First-principles data

Q: What does r²SCAN+rVV10 give for a surface Hf atom (bonded to 3 O, 4 F and H; 2.2 Å below the adsorbate-free surface's top heavy atom) beside intact adsorbed SiHMe3 on monoclinic HfO$_2$(-111) fluorinated to 18.3 F atoms/nm² (θ = 0.76 nm⁻²) (remark: the surface is metastable, as it has a lower form; a bond of the surface opens)?
A: The shortest Hf-O bond distance is 1.96 Å, the Hf-O bond length (max) is 2.26 Å, the shortest Hf-F bond distance is 2.03 Å, the Hf-F bond length (max) is 2.38 Å and the hafnium–hydrogen bond length is 2.14 Å.